Relaxed structures from a DFT study of P substituting for Cu at the coincidence interface of Al-terminated θ-CuAl2(001) with Ti(0001)

They can include metastable forms and reference structures, such as a clean host or a free molecule. Learned potentials proposed many of the starting structures, and made any amorphous part.

A slab (Al60Cu29PTi60, net moment 6.6 μB), relaxed in r2SCAN with the first 33 atoms held:
150
Lattice="6.0007 6.0007 0 -12.0015 6.0007 0 0 0 32.61" pbc="T T F"
Ti -7.492 8.605 13.248
Ti 0.922 6.165 13.272
Ti -0.301 1.353 13.446
Ti -3.84 4.972 13.382
Ti 3.599 5.186 13.503
Ti -0.138 8.637 13.491
Ti -2.746 9.723 13.536
Ti -0.957 4.064 13.693
Ti -9.323 6.45 13.74
Ti -4.796 7.582 13.754
Ti 1.766 3.114 14.02
Ti -6.548 5.341 14.112
Ti -2.065 6.854 14.126
Ti -3.009 1.9 14.181
Ti -5.499 10.45 14.173
Cu -2.578 4.207 15.581
Cu 0.561 7.338 15.555
Cu -8.02 9.751 15.587
Al -4.906 3.702 15.719
Cu -11.01 6.674 15.705
Al -6.831 7.6 15.739
Al 1.985 5.353 15.826
Al -0.518 2.738 15.978
Al -9.131 5.097 15.972
Al 4.624 6.164 15.962
Al -4.099 6.186 16.127
Cu -3.94 8.69 16.074
Al -1.425 8.85 16.081
Al -0.828 5.589 16.41
Cu -6.556 5.29 16.787
Al -9.556 8.259 16.788
Al -5.887 10.033 16.922
Al -3.26 1.994 16.977
Ti -2.149 5.583 6.499
Ti -7.035 4.196 6.624
Ti 2.476 6.779 6.648
Ti 1.297 1.799 6.703
Ti 0.706 4.708 6.695
Ti 5.409 5.876 6.682
Ti -7.883 7.08 6.691
Ti -3.024 8.299 6.705
Ti -5.913 8.975 6.737
Ti -3.988 3.597 6.789
Ti -1.342 2.506 7.04
Ti -9.729 4.928 7.022
Ti 3.449 3.721 7.109
Ti -0.162 7.313 7.095
Ti -4.891 6.174 7.161
Ti -5.763 3.296 8.896
Ti -1.035 4.471 8.865
Ti 3.782 5.667 8.859
Ti -6.857 5.791 8.934
Ti -5.67 10.605 8.949
Ti -3.254 2.195 9.022
Ti 1.502 3.341 8.954
Ti -9.432 6.826 8.951
Ti -2.108 6.993 8.966
Ti -4.588 8.092 8.998
Ti 1.14 6.019 9.185
Ti -2.456 9.676 9.192
Ti -0.115 1.258 9.265
Ti -3.657 4.854 9.348
Ti -7.256 8.428 9.251
Ti 3.293 3.898 11.037
Ti -0.283 7.497 10.978
Ti -1.501 2.716 11.233
Ti -9.888 5.05 11.233
Ti -5.096 6.323 11.203
Ti -6.716 4.165 11.437
Ti 2.922 6.586 11.381
Ti 0.681 4.221 11.47
Ti -1.818 5.381 11.461
Ti -7.74 6.627 11.469
Ti -10.268 7.713 11.486
Ti -5.464 8.985 11.487
Ti -6.549 11.443 11.508
Ti -4.184 3.031 11.552
Ti -2.935 7.879 11.587
Cu 3.388 4.492 17.818
Cu -5.537 7.426 17.819
Cu 0.256 1.404 17.884
Cu -2.716 4.448 17.912
Cu 0.326 7.376 17.909
Cu -2.446 10.131 17.979
Al -9.609 6.303 18.863
Al -7.694 8.326 18.948
Al -1.663 2.413 19.143
Al -4.699 3.407 19.125
Al 1.283 3.479 19.067
Al -3.663 6.41 19.106
Al -4.555 9.365 19.107
Al -6.597 5.381 19.229
Al -0.658 5.384 19.178
Al 2.376 6.409 19.163
Al -1.678 8.233 19.244
Al -6.555 11.33 19.164
Cu 0.379 1.385 20.244
Cu 3.368 4.381 20.234
Cu -8.644 4.398 20.324
Cu -2.676 4.397 20.312
Cu -5.674 7.444 20.261
Cu 0.372 7.391 20.342
Al -9.617 8.368 21.431
Al -3.611 2.353 21.529
Al -6.601 3.43 21.542
Al -0.599 3.458 21.499
Al -10.675 5.358 21.459
Al -4.728 5.373 21.496
Al 1.294 5.358 21.516
Al -1.69 6.447 21.543
Al 4.304 6.449 21.475
Al -7.733 6.476 21.481
Al -3.609 8.34 21.533
Al -6.621 9.458 21.457
Cu 0.359 1.383 22.63
Cu -8.662 4.402 22.713
Cu -2.668 4.413 22.712
Cu 3.348 4.412 22.667
Cu -5.689 7.433 22.66
Cu 0.346 7.402 22.812
Al -1.666 2.39 23.843
Al 1.306 3.433 23.811
Al -6.618 5.382 23.841
Al -9.613 6.463 23.838
Al 2.412 6.479 23.832
Al -7.723 8.37 23.84
Al -4.714 3.461 23.857
Al -0.609 5.351 23.859
Al -3.665 6.43 23.864
Al -1.721 8.325 23.864
Al -4.707 9.445 23.881
Al -6.618 11.375 23.851
Cu 0.345 1.409 25.109
Cu -5.683 7.415 25.142
Cu -8.624 4.366 25.18
Cu -2.666 4.406 25.191
Cu 3.299 4.448 25.152
Al -6.512 3.383 26.146
Al -0.549 3.487 26.105
Al -4.775 5.333 26.127
Al 1.203 5.421 26.128
Al -7.77 6.495 26.093
Al 4.244 6.548 26.08
Al -3.57 8.259 26.111
Al -9.607 8.361 26.107
Al -6.606 9.528 26.095
Al -4.718 11.321 26.098
Al -3.67 2.306 26.157
Al -1.655 6.494 26.177
P 0.347 7.396 27.29

A slab (Al60Cu29PTi60, net moment 6.5 μB), relaxed in r2SCAN with the first 33 atoms held:
150
Lattice="6.0007 6.0007 0 -12.0015 6.0007 0 0 0 32.61" pbc="T T F"
Ti -7.492 8.605 13.248
Ti 0.922 6.165 13.272
Ti -0.301 1.353 13.446
Ti -3.84 4.972 13.382
Ti 3.599 5.186 13.503
Ti -0.138 8.637 13.491
Ti -2.746 9.723 13.536
Ti -0.957 4.064 13.693
Ti -9.323 6.45 13.74
Ti -4.796 7.582 13.754
Ti 1.766 3.114 14.02
Ti -6.548 5.341 14.112
Ti -2.065 6.854 14.126
Ti -3.009 1.9 14.181
Ti -5.499 10.45 14.173
Cu -2.578 4.207 15.581
Cu 0.561 7.338 15.555
Cu -8.02 9.751 15.587
Al -4.906 3.702 15.719
Cu -11.01 6.674 15.705
Al -6.831 7.6 15.739
Al 1.985 5.353 15.826
Al -0.518 2.738 15.978
Al -9.131 5.097 15.972
Al 4.624 6.164 15.962
Al -4.099 6.186 16.127
Cu -3.94 8.69 16.074
Al -1.425 8.85 16.081
Al -0.828 5.589 16.41
Cu -6.556 5.29 16.787
Al -9.556 8.259 16.788
Al -5.887 10.033 16.922
Al -3.26 1.994 16.977
Ti -2.15 5.582 6.499
Ti -7.034 4.196 6.623
Ti 2.475 6.779 6.649
Ti 1.298 1.801 6.702
Ti 0.706 4.709 6.694
Ti 5.41 5.876 6.684
Ti -7.883 7.081 6.692
Ti -3.024 8.299 6.706
Ti -5.912 8.977 6.737
Ti -3.988 3.597 6.79
Ti -1.342 2.506 7.038
Ti -9.729 4.928 7.021
Ti 3.449 3.722 7.108
Ti -0.164 7.313 7.094
Ti -4.892 6.174 7.16
Ti -5.763 3.295 8.895
Ti -1.036 4.47 8.864
Ti 3.781 5.666 8.859
Ti -6.857 5.791 8.935
Ti -3.253 2.195 9.022
Ti 1.503 3.341 8.954
Ti -9.433 6.827 8.951
Ti -2.109 6.993 8.965
Ti -4.589 8.092 8.999
Ti -5.669 10.605 8.951
Ti 1.139 6.019 9.184
Ti -7.257 8.429 9.25
Ti -2.457 9.676 9.191
Ti -0.116 1.258 9.264
Ti -3.658 4.854 9.348
Ti 3.293 3.897 11.038
Ti -0.284 7.497 10.978
Ti -1.502 2.714 11.235
Ti -9.888 5.05 11.231
Ti -5.097 6.322 11.203
Ti -6.717 4.165 11.437
Ti 2.92 6.585 11.38
Ti 0.681 4.22 11.47
Ti -1.819 5.38 11.462
Ti -7.74 6.628 11.468
Ti -10.27 7.712 11.486
Ti -5.464 8.985 11.487
Ti -6.549 11.444 11.508
Ti -4.185 3.031 11.551
Ti -2.936 7.878 11.587
Cu 3.398 4.484 17.83
Cu -5.541 7.42 17.818
Cu 0.273 1.401 17.899
Cu -2.704 4.443 17.903
Cu 0.354 7.346 17.909
Cu -2.445 10.135 17.976
Al -9.605 6.308 18.867
Al -7.688 8.319 18.964
Al -1.643 2.403 19.146
Al -4.698 3.408 19.108
Al 1.306 3.458 19.087
Al -3.656 6.412 19.097
Al -4.543 9.346 19.093
Al -6.598 5.389 19.22
Al -0.632 5.356 19.171
Al 2.406 6.408 19.17
Al -1.673 8.223 19.204
Al -6.547 11.33 19.183
Cu 0.394 1.377 20.285
Cu -8.651 4.408 20.309
Cu -2.665 4.389 20.29
Cu 3.38 4.374 20.255
Cu -5.666 7.439 20.268
Cu 0.381 7.384 20.324
Al -3.582 2.338 21.503
Al -6.597 3.443 21.504
Al -0.595 3.457 21.502
Al -10.691 5.345 21.499
Al 1.306 5.341 21.52
Al -4.712 5.371 21.464
Al -1.687 6.447 21.507
Al 4.326 6.428 21.507
Al -7.719 6.489 21.482
Al -9.617 8.381 21.484
Al -3.618 8.355 21.529
Al -6.613 9.43 21.489
Cu 0.354 1.39 22.694
Cu -8.663 4.408 22.677
Cu -2.652 4.405 22.676
Cu 3.354 4.413 22.691
Cu -5.652 7.408 22.719
Cu 0.356 7.405 22.735
Al -3.567 6.518 23.723
Al -1.716 2.364 23.832
Al -4.707 3.489 23.837
Al -6.606 5.38 23.759
Al -7.661 8.369 23.835
Al 1.294 3.454 23.868
Al -0.642 5.387 23.915
Al -9.587 6.448 23.859
Al 2.373 6.456 23.89
Al -1.683 8.425 23.874
Al -4.686 9.384 23.923
Al -6.578 11.302 23.9
Cu -8.642 4.421 25.126
Cu -2.74 4.506 25.14
Cu 0.349 1.389 25.162
Cu 3.333 4.421 25.176
Cu 0.281 7.456 25.227
Al -4.786 5.824 26.026
Al -2.024 6.719 26.048
Al -3.599 2.402 26.105
Al -0.687 3.474 26.121
Al -6.45 3.72 26.058
Al 1.19 5.284 26.11
Al -7.538 6.463 26.073
Al 4.211 6.552 26.08
Al -9.502 8.267 26.084
Al -10.654 5.39 26.186
Al -6.773 9.243 26.228
Al -3.855 8.619 26.476
P -5.292 9.904 27.888

A slab (Al60Cu29PTi60, net moment 6.3 μB), relaxed in r2SCAN with the first 33 atoms held:
150
Lattice="6.0007 6.0007 0 -12.0015 6.0007 0 0 0 32.61" pbc="T T F"
Ti -7.492 8.605 13.248
Ti 0.922 6.165 13.272
Ti -0.301 1.353 13.446
Ti -3.84 4.972 13.382
Ti 3.599 5.186 13.503
Ti -0.138 8.637 13.491
Ti -2.746 9.723 13.536
Ti -0.957 4.064 13.693
Ti -9.323 6.45 13.74
Ti -4.796 7.582 13.754
Ti 1.766 3.114 14.02
Ti -6.548 5.341 14.112
Ti -2.065 6.854 14.126
Ti -3.009 1.9 14.181
Ti -5.499 10.45 14.173
Cu -2.578 4.207 15.581
Cu 0.561 7.338 15.555
Cu -8.02 9.751 15.587
Al -4.906 3.702 15.719
Cu -11.01 6.674 15.705
Al -6.831 7.6 15.739
Al 1.985 5.353 15.826
Al -0.518 2.738 15.978
Al -9.131 5.097 15.972
Al 4.624 6.164 15.962
Al -4.099 6.186 16.127
Cu -3.94 8.69 16.074
Al -1.425 8.85 16.081
Al -0.828 5.589 16.41
Cu -6.556 5.29 16.787
Al -9.556 8.259 16.788
Al -5.887 10.033 16.922
Al -3.26 1.994 16.977
P -3.452 9.898 5.12
Ti -7.24 4.256 6.412
Ti -5.527 9.133 6.434
Ti -4.444 3.341 6.465
Ti 0.457 4.7 6.633
Ti -2.87 8.106 6.641
Ti 1.404 1.915 6.686
Ti 5.483 5.891 6.729
Ti 2.512 6.522 6.681
Ti -2.405 5.13 6.821
Ti -7.629 7.205 6.78
Ti -1.279 2.49 7.058
Ti -0.145 7.277 7.119
Ti 3.574 3.798 7.161
Ti -9.71 5.079 7.185
Ti -4.974 6.084 7.182
Ti -3.303 2.253 8.861
Ti -5.844 3.291 8.855
Ti 1.56 3.447 8.905
Ti 3.87 5.766 8.937
Ti -4.607 8.075 8.928
Ti -0.983 4.427 9.006
Ti -6.933 5.74 8.995
Ti -2.13 6.898 8.99
Ti -9.342 6.99 8.99
Ti -5.683 10.601 8.995
Ti 1.175 6.04 9.195
Ti -2.483 9.565 9.205
Ti 0.005 1.283 9.276
Ti -7.182 8.43 9.311
Ti -3.693 4.812 9.361
Ti 3.326 3.938 11.019
Ti -0.303 7.49 10.962
Ti -9.851 5.108 11.123
Ti -1.517 2.689 11.218
Ti -5.093 6.328 11.17
Ti -6.712 4.156 11.433
Ti 2.933 6.604 11.403
Ti -4.192 3.018 11.509
Ti 0.688 4.227 11.467
Ti -1.817 5.369 11.51
Ti -7.713 6.627 11.514
Ti -10.225 7.751 11.521
Ti -5.414 9.001 11.488
Ti -6.515 11.458 11.535
Ti -2.934 7.855 11.595
Cu 3.401 4.49 17.823
Cu -5.538 7.418 17.816
Cu 0.276 1.406 17.899
Cu -2.697 4.443 17.908
Cu 0.346 7.357 17.912
Cu -2.44 10.135 17.977
Al -9.598 6.305 18.856
Al -7.682 8.315 18.943
Al -1.642 2.406 19.145
Al -4.686 3.405 19.115
Al 1.303 3.463 19.076
Al -3.656 6.406 19.097
Al -4.539 9.346 19.09
Al -6.583 5.374 19.222
Al -0.635 5.362 19.175
Al 2.402 6.412 19.169
Al -1.675 8.223 19.216
Al -6.538 11.335 19.17
Cu 3.385 4.372 20.234
Cu 0.397 1.38 20.28
Cu -8.641 4.401 20.315
Cu -2.661 4.39 20.302
Cu -5.663 7.433 20.261
Cu 0.379 7.384 20.334
Al -3.591 2.345 21.509
Al -6.592 3.437 21.525
Al -0.593 3.447 21.511
Al 1.301 5.337 21.515
Al -10.671 5.357 21.479
Al -4.706 5.368 21.475
Al -1.683 6.436 21.525
Al 4.318 6.444 21.478
Al -7.712 6.473 21.485
Al -3.597 8.329 21.507
Al -9.612 8.371 21.467
Al -6.602 9.435 21.454
Cu 0.361 1.384 22.695
Cu -8.648 4.395 22.695
Cu -2.647 4.394 22.69
Cu 3.35 4.414 22.654
Cu -5.652 7.405 22.711
Cu 0.355 7.404 22.749
Al -7.724 8.329 23.75
Al -6.586 5.369 23.776
Al -3.581 6.489 23.768
Al -4.725 9.449 23.769
Al -6.617 11.328 23.837
Al -1.692 2.339 23.853
Al 1.321 3.431 23.863
Al -4.687 3.47 23.868
Al -0.602 5.353 23.896
Al -9.601 6.408 23.893
Al 2.401 6.44 23.87
Al -1.69 8.395 23.92
Cu -2.674 4.422 25.148
Cu 3.375 4.374 25.138
Cu 0.389 1.355 25.181
Cu -8.659 4.395 25.174
Cu 0.321 7.435 25.232
Al -3.534 2.31 26.093
Al -0.583 3.464 26.107
Al -6.453 3.697 26.063
Al 1.276 5.29 26.11
Al -4.71 5.672 26.062
Al -7.501 6.461 26.066
Al 4.279 6.458 26.094
Al -1.87 6.552 26.085
Al -9.449 8.254 26.071
Al -3.831 8.339 26.066
Al -6.605 9.162 26.059
Al -4.85 11.125 26.053

A slab (Al60Cu29PTi60, net moment 10.1 μB), relaxed in r2SCAN with the first 33 atoms held:
150
Lattice="6.0007 6.0007 0 -12.0015 6.0007 0 0 0 32.61" pbc="T T F"
Ti -7.492 8.605 13.248
Ti 0.922 6.165 13.272
Ti -0.301 1.353 13.446
Ti -3.84 4.972 13.382
Ti 3.599 5.186 13.503
Ti -0.138 8.637 13.491
Ti -2.746 9.723 13.536
Ti -0.957 4.064 13.693
Ti -9.323 6.45 13.74
Ti -4.796 7.582 13.754
Ti 1.766 3.114 14.02
Ti -6.548 5.341 14.112
Ti -2.065 6.854 14.126
Ti -3.009 1.9 14.181
Ti -5.499 10.45 14.173
Cu -2.578 4.207 15.581
Cu 0.561 7.338 15.555
Cu -8.02 9.751 15.587
Al -4.906 3.702 15.719
Cu -11.01 6.674 15.705
Al -6.831 7.6 15.739
Al 1.985 5.353 15.826
Al -0.518 2.738 15.978
Al -9.131 5.097 15.972
Al 4.624 6.164 15.962
Al -4.099 6.186 16.127
Cu -3.94 8.69 16.074
Al -1.425 8.85 16.081
Al -0.828 5.589 16.41
Cu -6.556 5.29 16.787
Al -9.556 8.259 16.788
Al -5.887 10.033 16.922
Al -3.26 1.994 16.977
P 3.025 4.992 5.233
Ti 5.148 5.801 6.449
Ti -2.064 5.575 6.493
Ti -7.01 4.188 6.633
Ti 0.845 4.671 6.559
Ti 2.468 6.916 6.587
Ti -7.83 7 6.714
Ti -3.038 8.313 6.698
Ti -5.926 8.895 6.71
Ti 1.259 1.684 6.79
Ti -3.932 3.708 6.828
Ti -1.296 2.556 7.046
Ti -9.718 4.938 7.028
Ti -0.158 7.36 7.148
Ti 3.481 3.627 7.174
Ti -4.868 6.192 7.195
Ti -5.723 10.628 8.844
Ti -5.719 3.324 8.914
Ti 1.459 3.325 8.95
Ti -1.025 4.499 8.862
Ti 3.779 5.697 8.895
Ti -3.246 2.207 9.028
Ti -6.823 5.781 8.957
Ti -9.393 6.833 8.988
Ti -2.111 7.007 8.967
Ti -4.562 8.136 9.017
Ti 1.152 5.999 9.159
Ti -2.418 9.682 9.182
Ti -0.091 1.234 9.272
Ti -7.211 8.399 9.29
Ti -3.627 4.869 9.408
Ti 3.295 3.9 11.003
Ti -0.261 7.504 10.954
Ti -1.484 2.723 11.209
Ti -9.896 5.051 11.187
Ti -5.087 6.344 11.213
Ti 2.929 6.584 11.384
Ti -6.697 4.167 11.452
Ti 0.692 4.222 11.473
Ti -1.79 5.394 11.479
Ti -7.734 6.615 11.485
Ti -10.252 7.716 11.509
Ti -5.449 8.996 11.501
Ti -6.55 11.437 11.489
Ti -4.168 3.028 11.568
Ti -2.918 7.891 11.592
Cu 3.4 4.491 17.823
Cu -5.538 7.418 17.816
Cu 0.275 1.406 17.899
Cu -2.698 4.444 17.908
Cu 0.346 7.356 17.912
Cu -2.441 10.134 17.977
Al -9.6 6.305 18.855
Al -7.683 8.316 18.943
Al -1.643 2.407 19.145
Al -4.687 3.404 19.115
Al 1.302 3.465 19.075
Al -3.657 6.406 19.096
Al -4.541 9.347 19.091
Al -6.583 5.373 19.222
Al -0.636 5.362 19.176
Al 2.402 6.413 19.169
Al -1.676 8.222 19.216
Al -6.539 11.336 19.169
Cu 3.384 4.372 20.234
Cu 0.395 1.381 20.28
Cu -8.642 4.402 20.314
Cu -2.663 4.39 20.302
Cu -5.665 7.433 20.26
Cu 0.378 7.385 20.334
Al -3.592 2.346 21.51
Al -6.593 3.437 21.524
Al -0.594 3.448 21.511
Al 1.3 5.337 21.515
Al -10.671 5.358 21.478
Al -4.707 5.368 21.475
Al -1.682 6.436 21.525
Al 4.317 6.445 21.478
Al -7.714 6.473 21.483
Al -3.598 8.328 21.506
Al -9.613 8.372 21.467
Al -6.602 9.436 21.453
Cu 0.36 1.384 22.695
Cu -8.648 4.396 22.693
Cu -2.649 4.394 22.69
Cu 3.349 4.414 22.654
Cu -5.653 7.405 22.71
Cu 0.354 7.404 22.749
Al -7.725 8.329 23.748
Al -6.587 5.37 23.774
Al -3.583 6.489 23.767
Al -4.726 9.45 23.768
Al -6.618 11.329 23.837
Al -1.693 2.34 23.852
Al 1.321 3.431 23.865
Al -4.689 3.47 23.869
Al -0.604 5.354 23.898
Al -9.601 6.408 23.891
Al 2.4 6.44 23.871
Al -1.693 8.395 23.918
Cu -2.677 4.422 25.149
Cu 3.375 4.375 25.139
Cu 0.391 1.357 25.18
Cu -8.661 4.396 25.172
Cu 0.318 7.434 25.232
Al -3.535 2.309 26.093
Al -0.586 3.463 26.108
Al -6.457 3.695 26.062
Al 1.274 5.288 26.11
Al -4.711 5.669 26.062
Al -7.496 6.457 26.068
Al 4.28 6.46 26.094
Al -1.878 6.557 26.084
Al -9.442 8.249 26.068
Al -3.838 8.343 26.067
Al -6.605 9.166 26.058
Al -4.848 11.128 26.052
